Cu₃In₂ScO₆ (C2/m, #12) | LDA+U | formation energy referenced to the R-3m phases of ScCuO₂ and InCuO₂: 25.90 meV/atom